| Compound | Symmetry | Case | Theory | Remark | Result | experiment |
|---|---|---|---|---|---|---|
| trigonal Ga₃AlN₃As | P3m1 | - | DFT (PBEsol) | without LO-TO splitting | highest optical phonon frequency at Γ 621 1/cm | - |
| trigonal LaZrCo₂Si₂ | P3̄m1 | - | DFT-LDA | - | theoretical band gap E_g 0.0 eV | - |
| tetragonal TiIrRhIn | I4̄m2 | - | DFT (PBEsol) | without LO-TO splitting | highest optical phonon frequency at Γ 241 1/cm | - |
| orthorhombic Al₃GaC₂O₂ | Fmm2 | - | SevenNet-l3i5 (machine-learned potential) | - | modulus of rigidity (Hill average) 72.39 GPa; Hill-averaged Young's modulus 188.9 GPa; highest Γ-point phonon frequency of the simulation cell 785.2 1/cm; enthalpy of mixing ΔH_mix from the P4̄m2 end members Al₂CO and Ga₂CO -20.36 meV/atom; Hill-averaged Poisson ratio 0.305; longitudinal sound velocity v_l (polycrystalline) 8.404 km/s | - |
| Al6PAs2Sb3 | P3m1 | +0.75% biaxial strain in the (0001) plane | DFT (PBEsol) | - | lowest zone-center optical phonon frequency (negative if imaginary) 33.97 1/cm; average lattice thermal conductivity at 300 K 18.72 W m-1 K-1; 300 K lattice thermal conductivity (LTC) transverse to the c axis 22.59 W m-1 K-1; isotropic average of the lattice thermal conductivity tensor at 300 K in the absence of isotopic disorder 18.89 W m-1 K-1 | - |
| chalcopyrite CuInTe₂ | - | - | DFT (PBEsol) | - | formation energy per atom -0.2 eV per atom | formation enthalpy = -107.1 kJ/mol |
| hexagonal V₄InGaC₂ | P6̄m2 | - | MACE-MPA-0 (machine-learned potential) | - | modulus of rigidity (Hill average) 86.08 GPa; Hill-averaged Young's modulus 221.1 GPa; elastic constant C11 306.4 GPa; elastic constant C12 114.8 GPa; elastic constant C13 110.1 GPa; elastic constant C33 258.9 GPa | - |
| Sn7Si9 | R3m | - | DFT-LDA | - | density of states within about 0.4 eV of the Fermi energy 0.157 states/eV per atom | - |
| orthorhombic Ti₅Ge | Cmmm | at the lattice parameters of Ti₅Sn | DFT (PBEsol) | without LO-TO splitting | highest optical phonon frequency at Γ 255 1/cm | - |
| monoclinic ZnTeO₄ | P2/c | +1.2% biaxial strain parallel to (010) | r2SCAN meta-GGA | without LO-TO splitting | highest optical phonon frequency at Γ 774 1/cm | - |
| stannite Cu2ZnSiTe4 | I-42m | - | SCAN+rVV10 | - | formation energy per atom -0.2 eV per atom | - |
| AlYSn2 | I4/mmm | - | DFT (PBEsol) | - | volume per atom 23 Å³/atom | - |